Within r2SCAN, arsenic on the gallium site (As_Ga) in GaV₂C MAX phase (1 in 8) is found to have a substitutional energy of 0.2 eV.